First-principles data

According to PBEsol, the (001) surface of VMo2 (space group I4/mmm) (4.6 Å film) has a theoretical band gap of 0.00 eV.

According to PBEsol, Ga substituting for Pb (6-fold site) in Pb2STe (space group Pmc21) (1 in 16) has a theoretical gap between filled and empty levels of 0.000 eV.

According to r2SCAN, germanium-site arsenic in rhombohedral Ge₂IrNiSi₂ (space group R3̄m) (site fraction 1/8) has a substitution energy of 0.06 eV.

According to PET-OMat-S (machine-learned potential), rhombohedral Bi₂CuK₅ (space group R3̄m) has an elastic constant C44 of 2.79 GPa, a highest zone-centre vibration of the computed cell of 197.1 cm⁻¹ and a Poisson's ratio (Hill average) of 0.316.

According to r2SCAN, rhombohedral BiCa₂I (space group R3̄m) has a lattice constant a of 4.690 Å and a lattice constant c of 22.70 Å.

According to r2SCAN, nickel-site gold in tetragonal Ni₂RhZn₃ (space group P4/mmm) (site fraction 1/8) has a density of states within about 0.4 eV of the Fermi level of 0.363 states/eV per atom.

At the optB88-vdW level, ReWCr10 (space group P-1) shows a density of states within about 0.4 eV of the Fermi level of 0.881 states/eV per atom.

According to rSCAN, In3GaAl4As8 (space group Pm) (remark: doubtful: it includes the strain energy of another functional's geometry) has an energy of formation of -0.50 eV per atom.

At the r2SCAN level, monoclinic Ag₂SrTe₂ (space group C2/c) shows a theoretical band gap of 1.49 eV.

At the r2SCAN+D3(BJ) level, bismuth-site antimony in rhombohedral BiMg₂O₆Sc (space group R3) (site fraction 1/4) shows a substitution energy of -2.55 eV.

According to r2SCAN+SOC, the (112̄0) facet of trigonal AlN₄NbW₂ (space group P3m1) (6.0 Å slab) (remark: doubtful: it includes the strain energy of another functional's geometry) has a surface energy of 1.43 J/m².

According to HSE06, tetragonal Sc₂Zn (space group I4/mmm) (remark: doubtful: it includes the strain energy of another functional's geometry) has an energy of formation of -0.24 eV per atom.